First-principles data

amorphous SiO2 with 4.1 OH per nm², reaction O-H* + Co(iPr-amd)2 → O-Co(iPr-amd)* + HiPr-amd (Co(iPr-amd)2 = bis(N,N'-diisopropylacetamidinato)cobalt), 1.45 nm² cell; r²SCAN+rVV10 (remark: not checked against measurements; one patch of a glass that a learned potential made; the slab has a lower form); reaction energy from the separated reactants to the separated products, with the surface annealed -0.47 eV
clean amorphous HfO2, reaction [C2H6N]* + Ru(tmm)(CO)3 → [C2H6N]Ru(tmm)(CO)2* + CO (Ru(tmm)(CO)3 = tricarbonyl(trimethylenemethane)ruthenium) at a full inhibitor layer of (dimethylamino)trimethylsilane (bound by SiMe3(NMe2) → SiC3H9* + C2H6N*; 0.8 per nm²), simulation cell cross-section 1.19 nm²; ωB97M-V//r²SCAN+rVV10 (remark: not checked against measurements; one patch of a glass that a learned potential made); reaction energy with the products still adsorbed, referenced to the separated reactants 0.14 eV; reaction energy from the separated reactants to the separated products 0.55 eV
bare Ru(0001) slab, reaction [C6H6O3P]* + Ru(tmm)(CO)3 → [C6H6O3P]Ru(tmm)(CO)2* + CO (Ru(tmm)(CO)3 = tricarbonyl(trimethylenemethane)ruthenium) at a full inhibitor layer of phenylphosphonic acid (bound by PhPO3H2 → PC6H6O3* + ½ H2; 1.9 per nm²), simulation cell cross-section 1.57 nm²; r²SCAN+rVV10 (remark: not checked against measurements); reaction energy with the products still adsorbed, referenced to the separated reactants 0.60 eV; reaction energy from the separated reactants to the separated products 0.96 eV
amorphous MoO3, OH coverage 4.1 nm⁻² (native MoOx model), reaction MoCl5 → MoCl4* + Cl* at a full inhibitor layer of butylphosphonic acid (bound by BuPO3H2 + OH* → PC4H10O3* + H2O; 3.4 per nm²), less one molecule per cell,, simulation cell cross-section 1.46 nm²; HSE06-D3(BJ)//r²SCAN+rVV10 (remark: not checked against measurements; a product has no bond to the surface, and might desorb; a surface atom is drawn up, over an unknown barrier; its electronic state is in doubt; may be too low, as electrons probably enter the slab's coarsely sampled conduction band; one patch of a glass that a learned potential made; the reference layer relaxed to a lower form); reaction energy with the products still adsorbed, referenced to the separated reactants -0.63 eV